Relaxed structures from a DFT study of these cases:
- a regular Si-Si bond with added F near the interface of SiO2 on Si0.5Ge0.5(001) strained to Si
- a regular Si-Si bond near the interface of SiO2 on Si0.5Ge0.5(001) strained to Si

They can include metastable forms and reference structures, such as a clean host or a free molecule. Learned potentials proposed many of the starting structures, and made any amorphous part.

A periodic cell (FGe44H6O69Si89, charge -1), relaxed in r2SCAN:
209
Lattice="10.8886 0 0 0 10.8886 0 0.5626 0.159 30.5215" pbc="T T T"
O 2.869 8.153 0.114
O 8.381 2.658 0.237
Si 4.396 4.13 0.616
Si 1.699 7.073 0.573
Si 3.942 9.313 0.61
Si 1.327 1.244 0.681
Si 7.522 7.326 0.724
Si 9.151 9.073 0.71
Si 7.286 1.531 0.751
Si 9.449 3.774 0.831
Si 2.803 5.379 1.846
Ge 0.144 8.214 1.946
Ge 5.647 8.217 1.9
Ge 5.717 2.786 2.034
Si 8.316 5.483 1.985
Si 2.82 10.883 1.977
Si 8.286 10.787 2.076
Ge 0.12 2.631 2.153
Ge 4.245 6.745 3.243
Ge 4.219 1.38 3.359
Si 1.538 4.078 3.387
Ge 9.721 6.776 3.42
Si 1.506 9.545 3.392
Ge 9.636 1.222 3.498
Si 7.028 4.138 3.454
Si 6.885 9.54 3.465
Si 2.943 8.178 4.649
Si 8.348 2.716 4.787
Si 2.885 2.754 4.792
Ge 5.556 5.417 4.807
Si 8.304 8.18 4.781
Ge 0.188 5.393 4.857
Ge 0.149 10.784 4.899
Ge 5.544 10.89 4.867
Ge 1.646 6.863 6.134
Ge 1.54 1.352 6.22
Ge 6.98 1.398 6.234
Si 9.653 4.015 6.216
Si 4.193 4.086 6.237
Ge 6.957 6.816 6.207
Si 4.158 9.498 6.204
Si 9.607 9.482 6.257
Si 8.264 5.363 7.539
Si 2.832 5.411 7.628
Ge 0.178 8.176 7.567
Ge 5.56 8.193 7.633
Si 2.833 10.828 7.628
Si 8.295 10.867 7.643
Ge 0.163 2.731 7.657
Ge 5.591 2.771 7.654
Ge 10.422 5.971 8.251
Ge 4.197 1.33 9.01
Si 1.481 9.508 9.043
Si 6.92 9.564 9.044
Ge 9.634 1.351 9.07
Si 1.596 4.016 9.071
Si 6.987 4.115 9.052
Ge 4.176 6.792 9.054
F 9.193 7.428 9.853
Si 2.932 2.702 10.468
Si 8.304 2.773 10.472
Ge 0.204 5.304 10.489
Ge 5.592 5.427 10.477
Si 2.833 8.203 10.454
Ge 11.01 10.846 10.491
Ge 5.549 10.89 10.47
Si 8.137 8.368 10.631
Ge 1.55 1.365 11.872
Ge 6.899 1.44 11.884
Si 4.213 4.083 11.886
Si 9.647 4.082 11.906
Ge 1.508 6.789 11.856
Ge 6.921 6.833 11.949
Si 4.136 9.578 11.866
Si 9.571 9.608 11.944
Ge 10.929 8.134 13.228
Ge 11.044 2.741 13.283
Si 2.887 5.437 13.265
Si 8.323 5.436 13.309
Ge 5.516 8.27 13.263
Si 2.838 10.896 13.343
Si 8.184 10.903 13.268
Ge 5.553 2.825 13.399
Ge 9.593 1.306 14.586
Si 1.433 9.451 14.579
Si 1.576 4.09 14.662
Ge 4.222 6.858 14.674
Si 6.883 9.565 14.706
Ge 4.16 1.409 14.835
Si 7.014 4.169 14.776
Ge 9.624 6.795 14.785
Si 10.921 10.733 15.892
Si 8.362 2.708 16.042
Si 2.768 8.187 16.009
Ge 11.12 5.398 16.112
Ge 5.803 5.732 16.142
Si 8.255 8.261 16.1
Si 3.015 3.013 16.224
Ge 5.595 10.91 16.216
O 1.088 0.888 16.595
Si 10.087 3.632 17.303
Si 4.223 4.615 17.373
Si 1.817 6.588 17.422
Si 3.958 9.615 17.394
Si 9.43 9.767 17.4
Si 7.303 1.179 17.461
Si 0.81 2.01 17.73
O 2.302 2.666 17.725
Ge 6.94 7.196 17.788
O 3.058 5.642 17.941
O 8.401 10.94 17.954
H 3.054 10.554 18.117
O 5.002 3.97 18.654
H 9.72 4.024 18.678
O 9.985 8.97 18.732
O 6.795 2.001 18.783
O 1.104 7.206 18.754
Si 5.338 8.559 18.902
O 11.236 1.198 19.056
Si 6.313 3.414 19.407
O 7.54 4.484 19.431
O 9.59 6.419 19.495
Si 10.63 7.674 19.471
Si 8.004 6.039 19.659
O 5.943 9.852 19.748
O 4.769 7.53 20.063
Si 10.932 1.236 20.635
O 5.844 3.143 20.917
O 9.34 1.174 20.989
O 11.041 8.137 20.969
O 0.667 2.612 21.18
Si 5.647 10.417 21.24
O 4.661 0.803 21.3
O 7.734 6.335 21.251
O 0.711 10.783 21.273
O 3.255 2.969 21.541
Si 4.572 7.68 21.665
Si 4.72 2.356 21.76
O 1.594 4.979 21.895
Si 10.943 9.445 21.914
O 7.047 10.898 21.863
O 3.043 7.285 22.013
Si 8.603 0.265 22.123
Si 1.776 3.36 22.074
O 4.937 9.212 22.073
O 9.365 9.726 22.176
O 5.522 6.684 22.504
Si 7.021 6.116 22.691
Si 2.335 6.078 22.823
O 7.003 4.556 23.152
O 5.218 2.529 23.295
O 0.806 9.168 23.309
O 8.746 1.005 23.544
O 1.498 2.854 23.58
O 3.48 5.243 23.607
O 1.346 6.684 23.94
O 7.721 6.972 23.875
Si 6.218 3.507 24.119
H 1.958 3.262 24.323
Si 0.681 8.056 24.472
O 10.034 7.745 24.768
Si 8.105 1.217 25.005
O 7.217 2.571 24.976
Si 3.925 5.126 25.147
O 5.351 4.382 25.17
Si 8.597 7.215 25.213
O 7.211 10.799 25.405
O 2.753 4.209 25.801
O 4.038 6.586 25.816
O 1.382 8.593 25.805
O 9.341 1.43 26.023
O 8.736 5.804 26.011
O 7.974 8.363 26.179
O 5.457 8.828 26.182
H 2.846 10.591 26.325
Si 6.899 9.555 26.41
O 0.786 2.671 26.648
Si 4.567 7.667 26.904
Si 2.173 9.439 26.934
Si 10.183 2.227 27.143
Si 2.058 3.555 27.107
O 9.39 3.607 27.476
Si 8.999 5.185 27.487
O 3.288 8.416 27.558
O 3.159 2.61 27.809
O 5.316 4.16 27.898
O 6.933 10.174 27.908
O 5.447 6.837 27.99
O 1.131 9.974 28.048
O 1.65 4.763 28.084
O 5.415 1.456 28.219
O 10.22 6.035 28.161
O 7.632 5.346 28.325
O 10.376 1.185 28.371
Si 4.604 2.824 28.501
Si 6.046 5.449 28.585
Si 6.177 0.236 28.983
Si 0.605 5.533 29.045
Si 11.041 10.76 29.073
O 9.932 9.726 29.649
O 1.428 6.728 29.753
H 7.78 7.253 29.816
O 5.105 10.218 29.791
O 7.264 0.923 29.948
O 4.447 3.123 30.082
O 10.909 4.473 30.099
H 2.431 2.279 30.165
O 5.763 5.381 30.181
O 0.956 0.32 30.392

A periodic cell (FGe44H6O69Si89, net moment 1 μB), relaxed in r2SCAN:
209
Lattice="10.8886 0 0 0 10.8886 0 0.5626 0.159 30.5215" pbc="T T T"
O 2.867 8.161 0.122
O 8.388 2.664 0.238
Si 4.401 4.148 0.617
Si 1.697 7.086 0.573
Si 3.945 9.32 0.606
Si 1.321 1.238 0.685
Si 7.289 1.543 0.746
Si 7.501 7.35 0.737
Si 9.141 9.103 0.724
Si 9.457 3.781 0.82
Si 2.809 5.4 1.863
Ge 0.143 8.236 1.947
Ge 5.624 8.225 1.931
Ge 5.728 2.804 2.034
Si 8.32 5.498 1.97
Si 2.824 10.884 1.978
Si 8.284 10.819 2.102
Ge 0.118 2.635 2.16
Ge 4.225 1.391 3.336
Ge 4.213 6.765 3.301
Si 1.541 4.085 3.381
Si 7.028 4.174 3.448
Ge 9.72 6.791 3.402
Si 1.512 9.554 3.401
Ge 9.627 1.266 3.534
Si 6.883 9.551 3.467
Si 2.89 8.183 4.747
Si 2.903 2.769 4.78
Si 8.327 2.775 4.831
Ge 0.181 5.407 4.838
Ge 5.576 5.449 4.837
Si 8.307 8.177 4.779
Ge 0.166 10.809 4.899
Ge 5.523 10.893 4.853
Ge 1.557 1.386 6.198
Ge 6.958 1.403 6.198
Si 4.209 4.09 6.229
Si 9.676 4.072 6.23
Ge 1.575 6.821 6.21
Ge 6.961 6.857 6.242
Si 4.187 9.493 6.229
Si 9.63 9.48 6.22
Ge 0.197 2.775 7.649
Si 8.296 5.397 7.604
Ge 11.028 8.166 7.645
Si 2.836 10.843 7.611
Si 8.319 10.887 7.554
Ge 5.587 2.758 7.66
Si 2.904 5.45 7.652
Ge 5.677 8.328 7.721
Ge 4.141 1.365 9.002
Ge 9.667 1.378 9.007
Si 1.577 4.102 9.044
Ge 9.658 6.722 9.019
Ge 4.249 6.854 9.035
Si 1.515 9.523 9.041
Si 6.984 4.091 9.055
Si 7.108 9.701 9.206
F 8.126 10.732 10.274
Si 8.312 8.062 10.428
Si 2.874 2.748 10.464
Si 8.296 2.741 10.477
Ge 5.586 5.41 10.473
Ge 11.042 5.362 10.465
Si 2.845 8.187 10.458
Ge 11.021 10.835 10.473
Ge 5.443 10.893 10.478
Si 9.595 9.44 11.825
Ge 1.554 1.338 11.855
Ge 6.856 1.408 11.896
Si 4.214 4.069 11.878
Si 9.65 4.054 11.883
Ge 1.532 6.77 11.855
Ge 6.994 6.764 11.894
Si 4.118 9.556 11.884
Ge 10.967 8.113 13.235
Ge 5.584 8.241 13.21
Si 8.203 10.793 13.181
Ge 11.058 2.71 13.276
Si 2.903 5.409 13.268
Si 8.339 5.39 13.322
Ge 5.551 2.81 13.412
Si 2.84 10.882 13.362
Ge 9.585 1.233 14.515
Ge 4.265 6.848 14.637
Si 1.452 9.428 14.592
Si 1.585 4.064 14.66
Si 6.913 9.535 14.689
Ge 4.163 1.393 14.841
Si 7.012 4.142 14.783
Ge 9.646 6.768 14.774
Si 10.923 10.715 15.882
Si 8.371 2.645 15.994
Si 2.807 8.16 15.996
Ge 11.128 5.373 16.111
Ge 5.813 5.715 16.146
Si 8.268 8.228 16.095
Si 3.018 2.989 16.236
Ge 5.611 10.882 16.197
O 1.075 0.887 16.573
Si 10.076 3.599 17.268
Si 7.312 1.153 17.447
Si 4.232 4.594 17.376
Si 1.832 6.568 17.414
Si 3.978 9.597 17.386
Si 9.435 9.744 17.393
Si 0.802 1.993 17.727
O 2.295 2.648 17.726
Ge 6.949 7.182 17.792
O 3.067 5.621 17.936
O 8.401 10.91 17.943
H 3.058 10.543 18.077
H 9.66 3.987 18.628
O 5.017 3.957 18.653
O 1.117 7.199 18.735
O 9.998 8.95 18.719
O 6.811 1.995 18.754
Si 5.351 8.555 18.909
O 11.225 1.178 19.047
Si 6.328 3.396 19.404
O 7.551 4.471 19.433
O 9.605 6.4 19.481
Si 10.643 7.657 19.464
Si 8.019 6.023 19.661
O 5.951 9.847 19.753
O 4.772 7.523 20.058
Si 10.938 1.222 20.632
O 5.863 3.11 20.91
O 9.346 1.165 20.991
O 11.052 8.123 20.959
O 0.683 2.597 21.165
O 7.751 6.333 21.248
Si 5.654 10.406 21.249
O 4.663 0.788 21.31
O 0.718 10.768 21.262
O 3.27 2.969 21.526
Si 4.575 7.667 21.663
Si 4.728 2.344 21.759
O 1.598 4.966 21.898
Si 10.949 9.43 21.905
O 7.054 10.891 21.87
O 3.047 7.271 22.01
Si 8.612 0.252 22.123
Si 1.789 3.346 22.064
O 4.946 9.196 22.075
O 9.37 9.71 22.164
O 5.53 6.668 22.493
Si 7.03 6.109 22.686
Si 2.339 6.067 22.824
O 7.015 4.548 23.143
O 5.221 2.53 23.294
O 0.809 9.156 23.302
O 8.765 0.986 23.548
O 1.517 2.829 23.569
O 3.487 5.237 23.609
O 1.35 6.675 23.942
O 7.723 6.966 23.875
Si 6.228 3.505 24.112
H 1.983 3.231 24.309
Si 0.683 8.048 24.467
O 10.036 7.739 24.77
Si 8.114 1.213 25
O 7.228 2.568 24.966
Si 3.939 5.122 25.146
O 5.369 4.384 25.169
Si 8.597 7.214 25.212
O 7.214 10.8 25.406
O 2.775 4.197 25.805
O 4.045 6.581 25.821
O 1.38 8.591 25.802
O 9.343 1.433 26.028
O 8.735 5.806 26.02
O 7.972 8.361 26.179
O 5.454 8.835 26.188
H 2.828 10.599 26.341
Si 6.9 9.556 26.406
O 0.787 2.679 26.653
Si 4.565 7.67 26.903
Si 2.164 9.434 26.935
Si 10.184 2.234 27.142
Si 2.062 3.56 27.106
O 9.392 3.612 27.49
Si 8.996 5.189 27.493
O 3.284 8.416 27.559
O 3.15 2.618 27.836
O 5.312 4.168 27.913
O 6.937 10.18 27.908
O 5.445 6.848 27.999
O 1.654 4.78 28.073
O 1.117 9.955 28.058
O 5.415 1.467 28.241
O 10.212 6.04 28.181
O 7.632 5.353 28.341
O 10.38 1.192 28.375
Si 4.599 2.834 28.513
Si 6.045 5.461 28.587
Si 6.184 0.239 28.98
Si 0.609 5.537 29.04
Si 11.037 10.763 29.069
O 9.917 9.746 29.667
O 1.428 6.729 29.765
H 7.76 7.285 29.828
O 5.119 10.217 29.798
O 7.27 0.918 29.959
O 4.445 3.137 30.1
O 10.936 4.469 30.104
H 2.438 2.286 30.188
O 5.762 5.4 30.19
O 0.956 0.319 30.393

A periodic cell (FGe44H6O69Si89, charge +1), relaxed in r2SCAN:
209
Lattice="10.8886 0 0 0 10.8886 0 0.5626 0.159 30.5215" pbc="T T T"
O 2.879 8.168 0.132
O 8.4 2.68 0.244
Si 4.405 4.158 0.612
Si 1.704 7.096 0.572
Si 3.955 9.326 0.611
Si 1.344 1.243 0.674
Si 7.3 1.557 0.742
Si 7.515 7.379 0.718
Si 9.154 9.123 0.719
Si 9.472 3.798 0.812
Si 2.816 5.41 1.859
Si 8.333 5.532 1.939
Ge 5.638 8.232 1.927
Ge 0.151 8.252 1.944
Ge 5.736 2.813 2.027
Si 2.84 10.892 1.982
Ge 0.148 2.655 2.139
Si 8.298 10.836 2.096
Ge 4.246 1.396 3.347
Ge 4.218 6.777 3.301
Si 1.559 4.095 3.384
Si 7.031 4.226 3.403
Ge 9.727 6.804 3.403
Si 1.52 9.566 3.402
Ge 9.651 1.292 3.513
Si 6.897 9.563 3.458
Si 8.377 2.869 4.743
Si 2.899 8.196 4.737
Si 2.918 2.774 4.775
Ge 0.2 5.424 4.83
Ge 5.568 5.439 4.824
Si 8.306 8.194 4.768
Ge 0.185 10.843 4.889
Ge 5.565 10.901 4.861
Ge 7.006 1.526 6.098
Ge 1.587 1.391 6.214
Si 4.22 4.072 6.244
Si 9.695 4.098 6.235
Ge 1.594 6.827 6.213
Ge 6.994 6.818 6.22
Si 4.175 9.526 6.226
Si 9.674 9.459 6.21
Si 8.603 0.298 7.33
Ge 0.23 2.799 7.631
Si 2.877 5.409 7.642
Si 8.308 5.396 7.616
Ge 5.519 8.13 7.625
Si 2.843 10.845 7.634
Ge 5.619 2.745 7.661
Ge 0.161 8.162 7.655
F 7.388 10.509 8.417
Ge 4.199 1.322 9.023
Ge 9.647 6.75 9.031
Ge 9.747 1.429 9.062
Si 1.573 4.091 9.067
Si 6.99 4.087 9.063
Ge 4.172 6.759 9.096
Si 1.518 9.517 9.059
Si 6.622 9.248 9.375
Si 2.893 2.72 10.452
Si 8.294 2.727 10.463
Ge 5.595 5.382 10.493
Ge 11.017 5.354 10.466
Si 8.307 8.089 10.475
Si 2.823 8.175 10.48
Ge 11.025 10.825 10.482
Ge 5.4 10.846 10.609
Si 9.581 9.479 11.841
Ge 1.551 1.342 11.873
Ge 6.907 1.366 11.886
Si 4.211 4.041 11.891
Si 9.639 4.035 11.898
Ge 1.513 6.745 11.87
Ge 6.971 6.761 11.935
Si 4.054 9.513 11.982
Ge 10.937 8.094 13.228
Si 8.199 10.782 13.204
Ge 11.052 2.708 13.283
Si 2.895 5.386 13.277
Si 8.325 5.369 13.331
Ge 5.556 8.215 13.256
Ge 5.553 2.764 13.393
Si 2.789 10.872 13.405
Ge 9.585 1.227 14.525
Si 1.405 9.407 14.614
Si 1.574 4.055 14.678
Ge 4.247 6.808 14.668
Si 6.897 9.52 14.707
Si 6.998 4.112 14.787
Ge 9.624 6.755 14.785
Ge 4.156 1.374 14.851
Si 10.899 10.704 15.905
Si 8.362 2.629 16
Si 2.784 8.14 15.998
Ge 11.114 5.366 16.119
Si 8.259 8.22 16.106
Si 3.014 2.982 16.241
Ge 5.806 5.686 16.164
Ge 5.594 10.867 16.209
O 1.065 0.882 16.565
Si 10.068 3.585 17.274
Si 4.22 4.579 17.399
Si 1.816 6.559 17.429
Si 3.955 9.579 17.387
Si 9.418 9.737 17.417
Si 7.293 1.143 17.458
Si 0.797 1.978 17.733
O 2.292 2.628 17.726
Ge 6.94 7.172 17.8
O 3.051 5.61 17.94
O 8.375 10.896 17.955
H 3.031 10.533 18.061
H 9.638 3.978 18.626
O 4.998 3.947 18.677
O 1.105 7.198 18.741
O 9.982 8.94 18.732
O 6.794 1.994 18.753
Si 5.332 8.546 18.916
O 11.217 1.158 19.043
Si 6.318 3.391 19.421
O 7.54 4.467 19.428
O 9.599 6.39 19.482
Si 10.634 7.65 19.483
Si 8.016 6.013 19.674
O 5.928 9.848 19.741
O 4.766 7.511 20.059
Si 10.944 1.213 20.637
O 5.87 3.102 20.926
O 9.353 1.16 20.994
O 11.043 8.117 20.973
O 0.699 2.591 21.146
Si 5.652 10.401 21.25
O 4.665 0.785 21.322
O 7.747 6.327 21.253
O 0.726 10.758 21.262
O 3.278 2.969 21.537
Si 4.571 7.66 21.669
Si 4.731 2.339 21.779
O 1.597 4.963 21.898
Si 10.956 9.428 21.921
O 7.062 10.875 21.851
O 3.042 7.269 22.01
Si 8.614 0.252 22.13
Si 1.791 3.343 22.064
O 4.948 9.188 22.071
O 9.38 9.715 22.185
O 5.527 6.66 22.492
Si 7.027 6.106 22.697
Si 2.337 6.063 22.827
O 7.017 4.545 23.149
O 5.228 2.525 23.311
O 0.823 9.151 23.311
O 8.749 1 23.548
O 1.506 2.821 23.564
O 3.491 5.237 23.607
O 7.715 6.969 23.881
O 1.353 6.669 23.95
Si 6.232 3.507 24.126
H 1.967 3.221 24.309
Si 0.685 8.042 24.475
O 10.034 7.737 24.761
Si 8.117 1.222 25.009
O 7.232 2.576 24.988
Si 3.942 5.13 25.144
O 5.372 4.392 25.175
Si 8.597 7.217 25.213
O 7.221 10.807 25.417
O 2.779 4.206 25.803
O 4.05 6.589 25.819
O 1.369 8.58 25.82
O 9.353 1.439 26.031
O 8.734 5.81 26.023
O 7.979 8.365 26.185
O 5.461 8.842 26.192
H 2.83 10.593 26.319
Si 6.907 9.56 26.41
O 0.793 2.695 26.658
Si 4.57 7.676 26.902
Si 2.169 9.436 26.931
Si 10.191 2.245 27.144
Si 2.071 3.573 27.105
O 9.395 3.619 27.499
Si 9.001 5.196 27.495
O 3.29 8.422 27.562
O 3.158 2.629 27.837
O 5.329 4.173 27.919
O 6.943 10.181 27.917
O 5.448 6.854 28.002
O 1.673 4.796 28.076
O 1.139 9.972 28.066
O 5.421 1.472 28.249
O 10.22 6.049 28.181
O 10.394 1.208 28.383
O 7.644 5.369 28.356
Si 4.607 2.842 28.512
Si 6.056 5.471 28.588
Si 6.194 0.246 28.982
Si 0.621 5.551 29.032
Si 11.053 10.778 29.068
O 9.931 9.76 29.667
O 1.43 6.744 29.772
H 7.762 7.322 29.811
O 5.131 10.23 29.814
O 7.281 0.925 29.964
O 4.449 3.146 30.102
O 10.954 4.48 30.102
H 2.467 2.271 30.167
O 5.77 5.412 30.196
O 0.96 0.324 30.409

A periodic cell (FGe44H6O69Si89, charge -1), relaxed in r2SCAN:
209
Lattice="10.8886 0 0 0 10.8886 0 0.5626 0.159 30.5215" pbc="T T T"
O 2.876 8.152 0.124
O 8.394 2.659 0.241
Si 4.405 4.14 0.63
Si 1.704 7.079 0.585
Si 3.947 9.312 0.626
Si 1.327 1.233 0.706
Si 9.146 9.093 0.733
Si 7.295 1.536 0.757
Si 9.459 3.774 0.838
Si 7.508 7.34 0.751
Si 2.809 5.388 1.864
Ge 5.631 8.22 1.942
Ge 5.732 2.792 2.039
Si 8.323 5.488 1.988
Ge 0.146 8.229 1.95
Si 2.823 10.871 1.997
Si 8.29 10.81 2.104
Ge 0.117 2.626 2.175
Ge 4.215 6.754 3.305
Ge 4.232 1.382 3.352
Si 1.546 4.079 3.394
Ge 9.723 6.79 3.417
Si 1.497 9.547 3.42
Si 7.032 4.151 3.465
Si 6.894 9.546 3.478
Ge 9.63 1.25 3.551
Si 2.878 8.168 4.733
Si 2.905 2.76 4.784
Si 8.33 2.751 4.845
Ge 0.184 5.402 4.84
Ge 5.569 5.423 4.829
Si 8.318 8.183 4.791
Ge 0.158 10.801 4.926
Ge 5.549 10.894 4.862
Ge 1.561 1.385 6.215
Si 4.21 4.074 6.241
Si 9.675 4.066 6.23
Ge 1.577 6.815 6.221
Ge 6.978 6.822 6.22
Si 4.163 9.504 6.194
Ge 6.982 1.382 6.25
Si 9.621 9.479 6.27
Ge 0.177 2.765 7.639
Si 2.888 5.421 7.646
Si 8.306 5.388 7.6
Ge 5.581 8.225 7.619
Si 2.86 10.851 7.605
Si 8.312 10.86 7.649
Ge 5.599 2.76 7.666
Ge 0.155 8.165 7.655
Ge 4.185 1.344 9.022
Ge 9.668 6.713 9.02
Si 1.562 9.517 9.034
Ge 9.697 1.364 9.053
Si 1.566 4.079 9.051
Si 7.002 4.087 9.069
Ge 4.228 6.806 9.055
Si 6.959 9.519 9.06
Si 2.9 2.746 10.449
Si 8.288 8.062 10.377
Si 8.318 2.748 10.482
Ge 5.606 5.405 10.476
Ge 11.06 5.372 10.465
Si 2.872 8.189 10.455
Ge 0.235 10.85 10.461
Ge 5.548 10.883 10.46
F 8.406 10.735 10.583
Si 9.435 9.636 11.664
Ge 1.599 1.36 11.872
Ge 6.882 1.429 11.926
Si 4.198 4.096 11.872
Si 9.666 4.069 11.887
Ge 1.501 6.828 11.863
Ge 7.006 6.777 11.892
Si 4.165 9.571 11.866
Ge 10.861 8.227 13.12
Si 2.881 5.443 13.246
Ge 5.599 8.251 13.205
Ge 11.067 2.718 13.265
Si 8.356 5.41 13.314
Si 8.178 10.823 13.265
Ge 5.529 2.832 13.394
Si 2.867 10.878 13.351
Ge 9.604 1.259 14.541
Si 1.426 9.422 14.537
Si 1.589 4.08 14.649
Ge 4.262 6.861 14.621
Ge 9.676 6.815 14.736
Si 6.894 9.532 14.728
Ge 4.17 1.398 14.842
Si 7.017 4.153 14.76
Si 10.944 10.717 15.871
Si 8.368 2.669 15.998
Si 2.787 8.173 15.964
Ge 11.126 5.392 16.087
Ge 5.814 5.721 16.121
Si 8.279 8.224 16.094
Si 3.021 3 16.219
Ge 5.597 10.889 16.22
O 1.098 0.872 16.593
Si 10.083 3.618 17.259
Si 7.316 1.16 17.444
Si 4.237 4.604 17.355
Si 1.834 6.574 17.39
Si 3.953 9.593 17.383
Si 9.442 9.751 17.376
Si 0.807 2.004 17.714
O 2.296 2.668 17.717
Ge 6.948 7.181 17.781
O 3.075 5.635 17.922
O 8.415 10.924 17.937
H 3.039 10.516 18.113
O 5.026 3.968 18.637
H 9.695 4.004 18.629
O 1.12 7.2 18.721
O 10.007 8.965 18.713
O 6.818 1.996 18.763
Si 5.343 8.546 18.891
O 11.232 1.208 19.05
Si 6.331 3.404 19.393
O 7.559 4.473 19.439
Si 10.649 7.665 19.446
O 9.604 6.414 19.483
Si 8.018 6.031 19.652
O 5.943 9.842 19.741
O 4.777 7.52 20.058
Si 10.935 1.234 20.628
O 5.852 3.125 20.9
O 11.064 8.129 20.945
O 9.343 1.171 20.99
O 0.67 2.605 21.186
O 7.752 6.336 21.246
Si 5.652 10.406 21.232
O 4.664 0.793 21.299
O 0.715 10.778 21.259
O 3.263 2.965 21.531
Si 4.727 2.348 21.747
Si 4.581 7.671 21.659
O 1.601 4.971 21.903
Si 10.95 9.434 21.89
O 7.051 10.89 21.857
O 3.054 7.275 22.016
Si 8.609 0.249 22.113
Si 1.786 3.35 22.072
O 4.945 9.202 22.07
O 9.369 9.708 22.148
O 5.534 6.677 22.5
Si 7.034 6.113 22.683
Si 2.342 6.072 22.826
O 7.014 4.552 23.143
O 5.222 2.53 23.284
O 0.803 9.16 23.293
O 8.759 0.971 23.546
O 1.52 2.841 23.581
O 3.486 5.238 23.615
O 1.353 6.683 23.943
O 7.731 6.963 23.877
Si 6.227 3.503 24.106
H 1.987 3.248 24.319
Si 0.685 8.057 24.463
O 10.04 7.746 24.777
Si 8.114 1.209 24.999
O 7.228 2.563 24.957
O 5.367 4.376 25.167
Si 3.94 5.12 25.15
Si 8.602 7.214 25.215
O 7.214 10.8 25.417
O 2.775 4.199 25.813
O 4.051 6.578 25.823
O 1.39 8.607 25.791
O 9.346 1.436 26.021
O 8.744 5.808 26.023
O 7.972 8.36 26.181
O 5.455 8.832 26.195
Si 6.9 9.554 26.416
H 2.845 10.599 26.355
O 0.791 2.676 26.658
Si 4.567 7.665 26.91
Si 2.169 9.436 26.939
Si 10.186 2.23 27.144
Si 2.066 3.557 27.115
O 9.393 3.608 27.486
Si 9.001 5.186 27.498
O 3.281 8.408 27.559
O 3.156 2.613 27.837
O 5.317 4.161 27.913
O 6.935 10.172 27.918
O 5.446 6.841 28.002
O 1.655 4.773 28.084
O 1.117 9.955 28.055
O 5.417 1.457 28.243
O 10.219 6.033 28.185
O 7.634 5.35 28.337
O 10.377 1.183 28.371
Si 4.605 2.827 28.519
Si 6.048 5.454 28.594
Si 6.185 0.234 28.995
Si 0.612 5.532 29.056
Si 11.04 10.76 29.076
O 9.925 9.74 29.671
O 1.433 6.726 29.77
H 7.763 7.276 29.841
O 5.119 10.216 29.813
O 7.277 0.918 29.96
O 4.454 3.13 30.102
O 10.934 4.465 30.114
H 2.454 2.284 30.216
O 5.765 5.391 30.193
O 0.967 0.325 30.388
